The N_O–C_Al center in sapphire (aluminium oxide) (lowest-energy configuration for each charge state) was studied in HSE06 (remark: not checked against measurements), where its minimum principal component of the elastic dipole tensor for q = 0 (positive = expansive) equals -4.6 eV, its median of the three elastic dipole tensor eigenvalues for the defect with charge 0 (positive when the crystal tends to expand) equals -1.8 eV and its highest principal component of the elastic dipole tensor, P_max (charge state 0, positive for expansion of the host) equals 10.0 eV.
Within r2SCAN, the Cu_Si defect in zinc-blende silicon carbide (lowest-energy configuration for each charge state) (remark: the spin is unsure; not checked against measurements) is found to have a lowest eigenvalue of the elastic dipole tensor in charge state -1, with the Fermi level at the VBM (positive for lattice expansion) of 2.5 eV, an intermediate principal value of the force dipole tensor (elastic dipole, positive for dilation of the crystal) in the -1 charge state, EF at the valence band top of 2.8 eV and a largest elastic dipole eigenvalue at charge -1, Fermi energy at the valence-band maximum (positive if the lattice expands) of 9.9 eV.
Ti on Hf's site next to interstitial O in HfO2 [Pca21] (in its lowest form at each charge) was studied in DD-r2SCAN (remark: not checked against measurements), where its lowest eigenvalue of the elastic dipole tensor in charge state -2, with the Fermi level at the VBM (positive for lattice expansion) equals -2.6 eV, its intermediate principal value of the force dipole tensor (elastic dipole, positive for dilation of the crystal) in the -2 charge state, EF at the valence band top equals 7.4 eV and its largest elastic dipole eigenvalue at charge -2, Fermi energy at the valence-band maximum (positive if the lattice expands) equals 18.4 eV.
The V_O–C_O center in bixbyite indium sesquioxide (at the energy minimum of the migration path) was studied in HSE06 (remark: depends on the cell's size; a rival form or path lies close; not checked against measurements), where its minimum principal component of the elastic dipole tensor for q = 0 (positive = expansive) equals 6.2 eV, its median of the three elastic dipole tensor eigenvalues for the defect with charge 0 (positive when the crystal tends to expand) equals 10.3 eV and its highest principal component of the elastic dipole tensor, P_max (charge state 0, positive for expansion of the host) equals 12.1 eV.